Calculated properties

According to HSE06 + spin-orbit coupling, RhSeF (No. 156) has a undoped carriers of each sign (900 K) of 2.9e+15 per cm³.
According to r²SCAN + spin-orbit coupling, chalcopyrite ZnSnN2 (I-42d) (remark: The undoped crystal's own electrons and holes change the coefficient by 10 μV/K or more up to 10¹⁹ per cm³ at 600 K and up to 10²⁰ at 900 K, and the second set's often at heavier doping and lower temperature too. Those values, of which some even have their sign reversed, hang on the gap, and on giving electrons and holes the same relaxation time. r2SCAN usually makes a gap too narrow. HSE06 gives these bands a gap of 1.18 eV) has a undoped carriers of each sign (300 K) of 3.2e+15 per cm³, a undoped carriers of each sign (600 K) of 4.4e+17 per cm³ and a undoped carriers of each sign (900 K) of 2.9e+18 per cm³.
At the HSE06 + spin-orbit coupling level, TiNb3O6 (R-3) shows a undoped carriers of each sign (900 K) of 2.1e+17 per cm³.
At the r²SCAN + spin-orbit coupling level, LiBeSb (No. 186) (remark: The undoped crystal's own electrons and holes change the coefficient by 10 μV/K or more up to 10¹⁸ per cm³ at 900 K, and the second set's often at heavier doping and lower temperature too. Those values hang on the gap, and on giving electrons and holes the same relaxation time. r2SCAN usually makes a gap too narrow. HSE06 gives these bands a gap of 1.12 eV) shows a undoped carriers of each sign (600 K) of 5.3e+15 per cm³ and a undoped carriers of each sign (900 K) of 2.3e+17 per cm³.
At the r²SCAN + spin-orbit coupling level, Ca5Te4Se (Immm) shows a undoped carriers of each sign (900 K) of 1.8e+15 per cm³.
According to r²SCAN + spin-orbit coupling, boron (No. 58) has a undoped carriers of each sign (900 K) of 1.1e+16 per cm³.
At the r²SCAN + spin-orbit coupling level, TiCoBi (No. 216) (remark: The undoped crystal's own electrons and holes change the coefficient by 10 μV/K or more up to 10¹⁹ per cm³ at 900 K, and the second set's often at heavier doping and lower temperature too. Those values hang on the gap, and on giving electrons and holes the same relaxation time. HSE06 gives these bands a gap of 1.10 eV) shows a undoped carriers of each sign (600 K) of 4.1e+16 per cm³ and a undoped carriers of each sign (900 K) of 2.1e+18 per cm³.
At the r²SCAN + spin-orbit coupling level, half-Heusler ScPdSb (No. 216) (remark: The undoped crystal's own electrons and holes change the coefficient by 10 μV/K or more up to 10¹⁸ per cm³ at 300 K, up to 10¹⁹ at 600 K and up to 10²⁰ at 900 K, and the second set's often at heavier doping and lower temperature too. Those values hang on the gap, and on giving electrons and holes the same relaxation time. HSE06 gives these bands a gap of 0.40 eV) shows a undoped carriers of each sign (300 K) of 1.9e+17 per cm³, a undoped carriers of each sign (600 K) of 7.7e+18 per cm³ and a undoped carriers of each sign (900 K) of 3.4e+19 per cm³.
At the r²SCAN + spin-orbit coupling level, AgVF<sub>6</sub> (No. 12) (remark: The undoped crystal's own electrons and holes change the coefficient by 10 μV/K or more up to 10¹⁹ per cm³ at 900 K, and the second set's often at heavier doping and lower temperature too. Those values hang on the gap, and on giving electrons and holes the same relaxation time. r2SCAN usually makes a gap too narrow. HSE06 gives these bands a gap of 2.10 eV) shows a undoped carriers of each sign (600 K) of 8.7e+16 per cm³ and a undoped carriers of each sign (900 K) of 5.5e+18 per cm³.
At the HSE06 + spin-orbit coupling level, Bi<sub>2</sub>Sb<sub>2</sub>Te<sub>3</sub>Se<sub>3</sub> (No. 160) shows a undoped carriers of each sign (300 K) of 6.6e+17 per cm³, a undoped carriers of each sign (600 K) of 6.4e+18 per cm³ and a undoped carriers of each sign (900 K) of 2.1e+19 per cm³.
At the r²SCAN + spin-orbit coupling level, Ba<sub>6</sub>TeSe<sub>2</sub>S<sub>3</sub> (No. 12) shows a undoped carriers of each sign (900 K) of 5.4e+14 per cm³.
At the r²SCAN + spin-orbit coupling level, rock-salt scandium mononitride (remark: The undoped crystal's own electrons and holes change the coefficient by 10 μV/K or more up to 10¹⁹ per cm³ at 600 K and up to 10²⁰ at 900 K, and the second set's often at heavier doping and lower temperature too. Those values, of which some even have their sign reversed, hang on the gap, and on giving electrons and holes the same relaxation time. r2SCAN usually makes a gap too narrow. HSE06 gives these bands a gap of 0.91 eV) shows a undoped carriers of each sign (300 K) of 3.6e+16 per cm³, a undoped carriers of each sign (600 K) of 2.4e+18 per cm³ and a undoped carriers of each sign (900 K) of 1.3e+19 per cm³.
At the r²SCAN + spin-orbit coupling level, CdGaPS (No. 160) shows a undoped carriers of each sign (900 K) of 7.4e+14 per cm³.
At the r²SCAN + spin-orbit coupling level, BaAu<sub>2</sub>Te<sub>2</sub> (No. 141) shows a undoped carriers of each sign (600 K) of 3.8e+14 per cm³ and a undoped carriers of each sign (900 K) of 3.9e+16 per cm³.
At the r²SCAN + spin-orbit coupling level, TlTbS2 (R-3m) shows a undoped carriers of each sign (900 K) of 2.4e+15 per cm³.
At the r²SCAN + spin-orbit coupling level, BaCaAg<sub>2</sub>P<sub>2</sub> (No. 164) (remark: The undoped crystal's own electrons and holes change the coefficient by 10 μV/K or more up to 10¹⁹ per cm³ at 600 K and up to 10¹⁹ at 900 K, and the second set's often at heavier doping and lower temperature too. Those values hang on the gap, and on giving electrons and holes the same relaxation time. r2SCAN usually makes a gap too narrow. HSE06 gives these bands a gap of 0.56 eV) shows a undoped carriers of each sign (300 K) of 1.1e+17 per cm³, a undoped carriers of each sign (600 K) of 4.1e+18 per cm³ and a undoped carriers of each sign (900 K) of 1.8e+19 per cm³.